DFT results

PET-MAD (a learned potential) predicts that Be diffusion via the O-Ge-O path around site 8 in SiO₂/Si(110) interface model B at a strain of -4.0% (Ge on a Si⁴⁺ site, Si-O-Si bond angles of 129° and 139°) has a ΔE of the hop of 3.20 eV and a diffusion barrier of 3.35 eV.
PET-MAD (a learned potential) gives carbon diffusion via O-Si⁴⁺-O around site 63 (Si-O-Si bond angles of 127° and 147°) in +5.0%-strained amorphous SiO₂ in the presence of an O vacancy a ΔE of the hop of -1.84 eV and a diffusion barrier of 1.35 eV.
PET-MAD (a learned potential) gives the beryllium atom moving along the Si⁰–Si³⁺–O pathway in model A of the interface between (001) silicon and SiO₂ (entry 5, with Si–Si distance 2.33 Å and Si–O–Si angle 131°) a ΔE of the hop of -1.16 eV and a diffusion barrier of 0.0748 eV.
PET-MAD (a learned potential) gives the S hop along Si2+–O–Si4+ (Si(001)/SiO₂ interface, model B, crossing 32, θ(Si–O–Si) = 168°, ε = +6.0%) a ΔE of the hop of 0.464 eV and a diffusion barrier of 2.44 eV.
r2SCAN (VASP, on a learned potential's structure) gives a single P jump along O-Si-O (central Si in the +4 oxidation state) at the SiO₂-on-Si(111) interface (model A, site no. 36, Si-O-Si bond angles 159° and 132°) a ΔE of the hop of 0.791 eV and a diffusion barrier of 2.33 eV.
PET-MAD (a learned potential) predicts that the C diffusion step along (CH₂)_O–Si⁴⁺–O in Si(110)/SiO₂ interface model D (around site 32, ∠Si–O–Si = 158° and 128°) has a ΔE of the hop of 4.51 eV and a diffusion barrier of 5.49 eV.
PET-MAD (a learned potential) predicts that Ga hopping along Si¹⁺-Si³⁺-O at a rough Si(001)/SiO2 interface (entry 5: Si-Si 2.34 Å, Si-O-Si 128°) with charge +2 has a ΔE of the hop of 0.684 eV and a diffusion barrier of 1.14 eV.
PET-MAD (a learned potential) predicts that Si hopping along O-Si⁴⁺-O at a Si(110)/SiO2 interface, model D (around 7: Si-O-Si 127° and 159°) at -3.0% strain has a ΔE of the hop of 1.24 eV and a diffusion barrier of 1.24 eV.
PET-MAD (a learned potential) predicts that the Sb jump along Si(0)-Si(+1)-O (entry 40, Si-Si distance 2.33 Å, Si-O-Si angle 140°) in model A of the Si(111)-SiO₂ interface strained by +4.2% has a ΔE of the hop of 0.694 eV and a diffusion barrier of 1.15 eV.
PET-MAD (a learned potential) gives O hopping along Ga(for Si⁰)-Si²⁺-CH2(for O) at a Si(111)/SiO2 interface, model C (entry 45: Si-Si 2.42 Å, Si-O-Si 139°) with charge -1 a ΔE of the hop of 1.68 eV and a diffusion barrier of 3.78 eV.
HSE06 (VASP, on a learned potential's structure) predicts that the B diffusion step at the model B Si(001)–SiO₂ boundary (pathway Si3+–Si3+–O, entry 68, r(Si–Si) = 2.26 Å, θ(Si–O–Si) = 167°) has a ΔE of the hop of -2.47 eV and a diffusion barrier of 1.10 eV.
HSE gives the As diffusion step along Si(0)–Si(II)–O at the model A (110) Si–SiO₂ interface strained by +1.6% (entry 40, 2.33 Å Si–Si bond, 145° Si–O–Si angle, total charge +1) a ΔE of the hop of 1.23 eV and a diffusion barrier of 2.24 eV.
PET-MAD (a learned potential) predicts that boron migrating by the Si²⁺–Si²⁺–CH₂ pathway (O replaced by CH₂) in model A of the -2.6%-strained Si(110)–SiO₂ interface (entry 42, 2.34 Å Si–Si bond, 145° Si–O–Si angle) has a ΔE of the hop of 0.785 eV and a diffusion barrier of 1.16 eV.
r2SCAN (VASP, on a learned potential's structure) gives P hopping along Si²⁺-S(for O)-Si⁴⁺ at a Si(001)/SiO2 interface, model B (across 29: Si-O-Si 160°) with charge +1 a ΔE of the hop of -0.409 eV and a diffusion barrier of 0.252 eV.
PET-MAD (a learned potential) gives O hopping along Si⁰-Si³⁺-O at a rough Si(001)/SiO2 interface (entry 1: Si-Si 2.35 Å, Si-O-Si 115°) a ΔE of the hop of 6.17 eV and a diffusion barrier of 6.17 eV.
PET-MAD (a learned potential) predicts that the Si⁰→Si³⁺→O jump of zinc in model E of the Si(111)/SiO₂ interface (entry 33: Si-Si distance 2.43 Å, Si-O-Si angle 131°) has a ΔE of the hop of 1.83 eV and a diffusion barrier of 2.53 eV.